Calculations on an uncharged 180° domain wall in a CuInP2S6-type monolayer of CuInP2Se6 (at +2% biaxial strain, started between two rows of mobile ions, two walls per 4 cells) with PBEsol (remark: not checked against measurements; the wall may be at a saddle, and functionals differ widely) yield a wall energy (negative if stripes are preferred) of -4.81 meV/Å, a wall width (from the steepest gradient between rows) of 5.7 Å and a peak polar displacement between the walls as a share of the uniform layer's of 1.02.
Calculations on an uncharged 180° domain wall in a CuInP2S6-type monolayer of CuAlP2S6 (started between two rows of mobile ions, two walls per 2 cells) with LDA (remark: not checked against measurements; the wall may be at a saddle, and functionals differ widely) yield a wall energy (negative if stripes are preferred) of -14.18 meV/Å and a peak polar displacement between the walls as a share of the uniform layer's of 1.05.
With PBEsol, we obtain for an uncharged 180° domain wall in an NbOI2-type monolayer of NbOClBr (Cl above, Br below) (started within a pair of chains, two walls per 2 cells) (remark: not checked against measurements; the wall may be at a saddle, and functionals differ widely) a wall energy (negative if stripes are preferred) of 0.73 meV/Å and a peak polar displacement between the walls as a share of the uniform layer's of 0.96.
With PBEsol, we obtain for a charge-neutral 180° DW in monolayer NbOI2-type NbOF2 (started within a pair of chains, two walls per 4 cells) (remark: not checked against measurements; the wall may be at a saddle, and functionals differ widely) a wall energy (negative if stripes are preferred) of -1.79 meV/Å, a wall width (from the steepest gradient between rows) of 2.5 Å and a peak polar displacement between the walls as a share of the uniform layer's of 1.09.